First-principles data

A neutral Si vacancy (next to 5 Fe and 3 Mn) in MnFeSi in P3m1 (36-atom cell, from the pure elements) was studied in PET-OMat-S (machine-learned potential) (remark: not the ground state), where its formation enthalpy equals 3.15 eV.
Within r²SCAN+D3(BJ), a two-dimensional (2D) nanosheet of WMoS4 in Pc, no. 7 (2 monolayers) is found to have a harmonic mean of the directional hole effective masses of 0.989 m_0.
a Co2Pt(100) slab in Pnma, no. 62 (10.3 Å thin film) was studied in DFT (LDA), where its net spin moment equals 1.30 μB/atom.
Within r²SCAN+D3(BJ)-ATM, ThNCl in P4/nmm, no. 129 is found to have a heat of formation of -2.50 eV atom⁻¹.
A neutral native chromium interstitial (Cr_{i}) in W2CrS4Se2 in P3m1, no. 156 (relative to the pure elements, supercell of 36 atoms) was studied in r²SCAN+rVV10 (remark: doubtful: the cells may be in different spin or electronic states, so their differences needn't come from the stated change), where its formation enthalpy equals 0.83 eV.
An antimony substitutional on bismuth (Sb_{Bi}) in Ti6ZnBi in Pm-3, no. 200 (1 in every 4 substituted) was studied in DFT (r2SCAN), where its N(E) within ~0.4 eV of EF equals 1.296 states/eV per atom.
Within rev-vdW-DF2, Pd substituting for Ga in β-GaSe in P63/mmc (1 in 16) (remark: doubtful: the moment doesn't fit the electron count, so bands are partly filled on this k-mesh) is found to have a computed E_LUMO − E_HOMO of 0.000 eV.
a Ca4BiTe2Br(100) slab in I4/mmm, no. 139 (6.3 Å thin film) was studied in HISS+SOC, where its computed band gap equals 2.13 eV.